Computed values

trigonal ordered CdSe$_{0.5}$Te$_{0.5}$ in P3m1, trigonal | HISS | atomic volume: 31.6 Å³ per atom
tetragonal W-Ni compound WNi$_{8}$ in I4/mmm, tetragonal, +2.4% uniaxial strain along [100] | PBEsol | atomic volume: 11.0 Å³ per atom
monoclinic potassium selenide K$_{2}$Se$_{5}$ in C2/m, monoclinic | LDA | atomic volume: 26.6 Å³ per atom
cubic Hf-Ir compound HfIr$_{7}$ in Fm$\bar{3}$m, cubic | PBEsol | atomic volume: 14.5 Å³ per atom